We ran TASK on AlBPSb (#156) and found that its electron effective mass is 0.26 m₀.
When YNiMnZn (#160) is calculated with MS2, the DOS within ~0.2 eV of EF is 0.625 states/eV per atom, the mean Fermi speed is 3.322 10⁵ m/s, the spin polarization near EF is -13.78 % and the maximum spin magnetic moment on a single atom is 3.656 Bohr magnetons.
We ran PBEsol+D3(BJ) on MgHgTe2 (I-42d) (remark: without LO-TO splitting) and found that its highest Γ-point phonon frequency is 282 cm-1.
We ran RS-DDH on CaGa2As2O7 (#155) and found that its calculated band gap Eg is 6.58 eV.
We ran GFN1-xTB (tight binding) on B2NP (#156) (at 4 GPa) and found that its V/N is 8.8 Å^3/atom.
We ran vdW-DF3-opt2 on LaNb2Ru3 (#123) (+1.6% equibiaxial strain in (100)) and found that its DOS within ~0.2 eV of EF is 0.703 states/eV per atom.
When TiNbCu6 (#123) is calculated with PBEsol, the bulk elastic modulus is 172 GPa.
When Ta3NbW2 (#123) is calculated with PBEsol, the DOS within ~0.2 eV of EF is 0.945 states/eV per atom.
When SrCa3N2Br2 (Pm) is calculated with PET-OMAD-S (machine-learned potential), the bulk elastic modulus is 55 GPa.
When L12 Pt3Ni (#221) is calculated with r²SCAN, the cell length a is 3.852 angstrom, the volumetric mass density is 18.70 g/cm³, the nearest-neighbor distance averaged over all atoms is 2.724 angstrom, the shortest Pt–neighbor distance in the first coordination shell is 2.724 angstrom and the longest Pt–X distance (X = first-shell neighbor) is 2.724 angstrom.
When YCd2PO6 (#148) is calculated with PBEsol, the hole effective mass (harmonic mean over directions) is 3.143 m₀, the G_Hill is 81.09 GPa, the modulus of elasticity (Hill average) is 212.6 GPa, the Poisson's ratio νH in the Hill approximation is 0.311 and the longitudinal sound velocity vl (polycrystalline) is 6.700 km/s.
We ran r2SCAN-L on Pb2SnS2Te (P-3m1) and found that its V/N is 28.6 Å^3/atom.
We ran PBEsol+D3(BJ) on CuAuCdSiTe4 (#82) and found that its ΔEf is -0.03 eV/atom.
In the lab, Si0.75Ge0.25 (alloy, amorphous) shows a thermal conductivity of 0.76 W/(m K) (film, differential 3-omega). We ran PBEsol on GeSi3 (#156) (at 4 GPa) (remark: doubtful: two programs disagree under PBEsol) and found that its orientation-averaged phonon thermal conductivity at room temperature is 61.44 W/(m·K), its lattice thermal conductivity κL along c at room temperature is 45.57 W/(m·K) and its mean phonon thermal conductivity κph at room temperature, excluding phonon-isotope scattering is 68.68 W/(m·K).
When HfZrS2Te2 (#8) (+2% equibiaxial strain in (100)) is calculated with HISS, the calculated minimum vertical band gap is 1.233 eV.
We ran r²SCAN on Sn3SSeTe (#8) and found that its V/N is 28.8 Å^3/atom.